compound; case; method; remark; shortest distance from the molecule's H to the surface's Ti [Å]; largest relative Ru–C bond length change (elongation) in the adsorbed molecule [%]; net charge of the adsorbed molecule by Bader charge analysis [e]
O-covered TiN(111) (1 ML O in the sites the next N layer would occupy), 1/3 of the O carrying H; (1-ethyl-1,4-cyclohexadiene)(ethylbenzene)ruthenium adsorbed, 0.93 nm² supercell; r2SCAN+rVV10; crowded by its periodic images; 2.89; 3; 0.05